r2SCAN run on Mg10SeSTe8 (C222) finished: volume per atom = 32 Å³ per atom
r2SCAN run on CuTi2O5 (C2/c), neutral V_O defect (3-fold site), 32-atom cell, chemical potentials of the pure elements finished: defect formation enthalpy ΔH_f = 3.7 eV
r2SCAN+rVV10 run on AcPtI, neutral V_Ac defect in a sheet, 24-atom cell, chemical potentials of the pure elements finished: defect formation enthalpy ΔH_f = 4.4 eV
PBEsol run on Co2NiAl (I-4m2) finished: volume per atom = 11 Å³ per atom
PBEsol run on IrPd3Al4 (R3), neutral Al vacancy (next to 6 Al, 1 Ir and 6 Pd), 32-atom cell finished: near-Fermi-level density of states (DOS, window half-width ≈ 0.4 eV) = 0.403 states/eV per atom
PBEsol run on Fe4Rh5Cu (P4/mmm) finished: near-Fermi-level density of states (DOS, window half-width ≈ 0.2 eV) = 0.823 states/eV per atom, spin polarization near E_F = -19.87 %, arithmetic mean of the Voigt and Reuss shear moduli = 87.55 GPa, E_VRH = 231.6 GPa, single-crystal elastic constant C11 = 282.2 GPa, single-crystal elastic constant C12 = 192.4 GPa
PBEsol run on NdP5 (P21/m), (001) surface, 5.2 Å film (remark: doubtful: the result may owe much to the strain of another method's geometry) finished: work function φ = 4.4 eV
PBEsol run on CrPd4(001) slab (I4/m), 3.9 Å thick (remark: not the ground state) finished: near-Fermi-level density of states (DOS, window half-width ≈ 0.2 eV) = 1.257 states/eV per atom, spin polarization near E_F = 63.89 %, largest on-site spin moment = 3.006 μ_B
r2SCAN+rVV10 run on Ti2PtSe6 (P-31m) finished: volume per atom = 22 Å³ per atom
HSE06 run on Mg2NF (Fd-3m) finished: lowest photon energy hν with α ≥ 10 μm⁻¹ = 5.294 eV, spectral reflectance at 589 nm = 9.238 %, RI at 589 nm = 1.873, extinction coefficient k at 589 nm = 0.009, RI at 193 nm = 2.031, extinction coefficient k at 193 nm = 0.323
PBEsol run on FrNaLiP (Pmn21) finished: formation enthalpy = -0.3 eV/atom
LDA run on Mo3Ru2Ni (P-6m2), (11-20) surface, 5.4 Å film (remark: doubtful: it includes the strain energy of another functional's geometry) finished: surface formation energy = 3.2 J/m2